Computed values

At the AM05 level, AuAg5 (P4/mmm) shows a formation energy per atom of -0.02 eV per atom. According to PET-OMat-S (machine-learned potential), Rb2ReBr6 (111) (Fm-3m) (12.1 Å thick) (remark: not the ground state) has a γ_surf of 0.04 J/m^2. According to DFT (PBEsol), nitrogen incorporated on the carbon sublattice (N_C) in UB2C (R-3m) (1 out of 6) has an a of 6.471 Å, a cell parameter along the c axis of 10.54 Å, an average nearest-neighbor distance at the 2-coordinate dopant site of 1.464 Å and a relative change in mean atomic volume of -0.590 %. According to r2SCAN+D3(BJ), ordered Ga0.75Al0.25Se (P3m1) has an a of 3.751 Å and a cell parameter along the c axis of 32.32 Å. At the hybrid DFT (HSE06) level, a (10-10) film of Sr2NiCu (ca. 7 Å thick, in the ordered crystal's own setting, outermost Cu sites occupied by Co) shows a maximum atom-resolved spin moment of 2.078 μ_B. According to DFT (PBEsol), the (110) surface of IrCoGa2 (P4/mmm) (4.2 Å film) has a γ_surf of 1.77 J/m^2. At the PET-MAD-S 1.6 (machine-learned potential) level, Sc4GeTe4 (110) (C2/m) (11.3 Å thick) shows a γ_surf of 1.02 J/m^2. At the vdW-DF-cx level, Ca3Pd2In3Ge (10-10) (P-62m) (6.6 Å thick) (remark: doubtful) shows a density of states within about 0.2 eV of the Fermi energy of 0.511 states/eV per atom. According to DFT (PBEsol), GaAl2PSb2 (Imm2) has a mean atomic volume of 25.8 Å3/atom. According to rVV10, NiCO5 (P1) (remark: doubtful: the run may have ended in a false, metastable or unconverged electronic or spin state) has a directionally averaged hole effective mass (harmonic mean) of 2.283 m0 and a maximum atom-resolved spin moment of 1.141 μ_B. According to r2SCAN+SOC, a neutral vacancy on the germanium sublattice (V_Ge) (4-fold site) in Sr2Zn4AlGe3 (P-4m2) (periodic cell with 30 atoms) has a density of states within about 0.4 eV of the Fermi energy of 0.238 states/eV per atom. According to N12, silicon incorporated on the palladium sublattice (Si_Pd) in L12 TiPd3 (1 out of 24) has a density of states within about 0.4 eV of the Fermi energy of 1.141 states/eV per atom.